Calculated properties

crystal  case  theory  remark  result
Si2H6 adsorbed on the F-precovered (16.9 nm⁻²), Si-terminated (112) surface of tetragonal MoSi2  simulation cell of 1.24 nm² in the surface plane  rev-vdW-DF2  this method missed its lab check on clean surfaces; the surface itself rearranges; the layer has a lower arrangement that the search missed; may include a further rebuilding of the surface  Ead (negative = bound) -0.30 eV; adsorption energy relative to that on the clean surface (positive = destabilized) 0.08 eV
CH2CH2I on Cl-precovered Ru(0001) (5.9 Cl/nm²)  simulation cell of 1.02 nm² in the surface plane  r2SCAN+rVV10//rev-vdW-DF2  the same calculation in rev-vdW-DF2 missed its lab check on clean surfaces  E_f [CH4(g)/HI(g)/H2(g) reference] 1.12 eV
aqueous equilibrium [Pb(C3H2O4)(H2O)3] + 2 H2O ⇌ [Pb(C3H2O4)(OH)(H2O)4]⁻ + H⁺  ligand, in any protonation state: malonate  r2SCAN-D4/SMD//B3LYP-D4 with 12 explicit outer waters  the same calculation in ωB97M-V/SMD missed its lab check; the method's mean absolute error on like measurements is 2.6 log units  negative base-10 logarithm of the acid dissociation constant at 25 °C 7.8
interstitial-type O defect near the boundary of non-crystalline Al2O3 on non-crystalline In3GaZn2O8  interface 2, 1.4 Å into a-Al2O3, bonds to 1 Al + 2 O (q = +2) and to 3 Al + 1 In (q = -2)  HISS  one site in one model; includes a wider rearrangement of the stack; the same calculation in HSE06 missed its lab check  (0/-2) charge transition level above the VBM of amorphous In3GaZn2O8 1.95 eV